Calculated properties

We ran r²SCAN+rVV10 on triclinic iridium molybdenum telluride (IrMo5Te8) in P1 (spin-paired calculation) and found that its ΔHf is -0.31 eV/atom.
We ran DFT-r2SCAN on tetragonal scandium vanadium oxide (ScV6O8) in I-42m and found that its ΔHf is -2.51 eV/atom.